Calculated properties

r²SCAN predicts that Ta₅Cr (space group P-3m1, no. 164) has a mean atomic volume of 17.0 Å³/atom.
r²SCAN gives HfCo₂Ga (space group P4₂/mmc, no. 131) a theoretical Eg of 0.00 eV.